- Y5Rh2Te (I4/mcm): r²SCAN atomic volume 25.4 Å³/atom
- Y2GeP (Cmcm): r²SCAN Y 4d partial density of states at the Fermi level per eV per Y atom 0.44, Ge 4s partial density of states at the Fermi level per eV per Ge atom 0.004, Ge 4p partial density of states at the Fermi level per eV per Ge atom 0.28, P 3p partial density of states at the Fermi level per eV per P atom 0.053
- PuNiZnO6 (C2/c): r²SCAN+U Ni-site μ_spin magnitude (incl. SOC) 0.99 μ_B, Pu-site μ_spin magnitude (incl. SOC) 1.07 μ_B
- PuCs3S3 (P-1): r²SCAN+rVV10 centroid of the occupied S 3p PDOS (E_VBM = 0) -2.27 eV
- A15 triniobium aluminide (Pm-3n): r²SCAN (remark: metallic, and in good metals electrons carry most of the heat) B/G 5.27, speed of longitudinal sound waves 5.37 km s⁻¹, transverse elastic wave velocity v_t 2.09 km s⁻¹, mean sound velocity v_m 2.37 km s⁻¹, Debye temperature T_D 272 K, minimum lattice thermal conductivity 0.79 W/(m K) [lab value: longitudinal speed of sound = 5.76 km/s (polycrystal, 300 K), Debye temperature = 283 K (A15)]
- BiAg2GeS4 (Pmn21): r²SCAN+rVV10 minimum Ge–S interatomic distance 2.22 Å, minimum Ag–S interatomic distance 2.51 Å, minimum Bi–S interatomic distance 2.63 Å
- Bi4CuPd15 (P4/mmm): r²SCAN formation energy from the elements -0.20 eV per atom
- UAuSi (P-6m2): r²SCAN average volume of uranium atoms by Bader partitioning 21.4 Å³, average volume of gold atoms by Bader partitioning 24.5 Å³, average volume of silicon atoms by Bader partitioning 18.0 Å³
- Ho2NdK3Te6 (C2/m): r²SCAN+rVV10 shifted to the HSE06 gap refractive index in the long-wavelength limit 2.50, ε_∞ 6.24, index of refraction at 589 nm 2.80, birefringence Δn at long wavelengths 0.178, refractive-index anisotropy at 589 nm 0.323, absorption threshold for vertical transitions at α = 1 μm⁻¹ 2.81 eV
- PdNi3La4 (Pmm2): r²SCAN Pd 4d orbital occupancy per atom 9.2, palladium 4d band centre (filled states only, Fermi level at zero) -3.59 eV
- SnIn4Au3Sr2 (P-4m2): r²SCAN minimum Au–In interatomic distance 2.69 Å, minimum In–Sn interatomic distance 2.88 Å, minimum Sr–In interatomic distance 3.55 Å
- In4AuRh5 (P4/mmm): r²SCAN computed band gap with SOC 0.00 eV
- inverse spinel nickel cobalt oxide (Imma): r²SCAN+U net spin moment 0.00 μB per atom [lab value: NiCo2O4 (spinel, Fd-3m): saturation moment per atom = 0.179 μB]
- C20H24N2O14Rb2 (P-1): r²SCAN+rVV10 convex hull distance ΔE_hull 116 meV atom⁻¹, E_coh per atom 4.89 eV per atom, ρ 1.92 g/cm^3
- Yb2CuS2O14Te2 (P-1): r²SCAN+U O 2p orbital occupancy per atom 4.9, centroid of the occupied O 2p PDOS (E_VBM = 0) -2.83 eV
- Be2MgBaF8 (C2/m): r²SCAN m_e* 0.62 m0
- In6Au4Sr (I-42m): r²SCAN bulk resistivity times mean free path along the axis where the product is largest 26.5 ×10⁻¹⁶ Ω m²
- AlNi4Si (C2/m): r²SCAN minimum Ni–Si interatomic distance 2.30 Å, minimum Ni–Al interatomic distance 2.41 Å
- Ru4BaB4 (P42/n): r²SCAN ω_p 2.20 eV, √⟨v_F²⟩ 1.85 ×10⁵ m/s, resistivity–mean free path product (ρλ) 21.0 ×10⁻¹⁶ Ω m², min. plasma freq. 2.04 eV, ω_p,max 2.49 eV, product of resistivity and electron mean free path along the most favourable axis 16.9 ×10⁻¹⁶ Ω m²
- Ga4AuPtY2 (Amm2): r²SCAN unscreened plasma energy of the conduction electrons 3.58 eV, minimum unscreened plasma energy over polarizations 2.88 eV, energy of the lowest-lying plasmon 14.20 eV, solar absorptance of an opaque sample 45 %, visible transmittance T_vis at a film thickness of 10 nm 21 %, spectral width of the indefinite-permittivity range 0.00 eV
- CuSn4S8 (F-43m): r²SCAN atomic volume 22.2 Å³/atom
- Al9Ir2La (I41/amd): r²SCAN Bader partial charge averaged over La sites 1.34 e, Bader partial charge averaged over Ir sites -5.34 e, Bader partial charge averaged over Al sites 1.04 e
- C8H5F (P21/c): r²SCAN+rVV10 atomic volume 10.4 Å³/atom
- RhAcAsN (P4/nmm): r²SCAN computed band gap with SOC 0.00 eV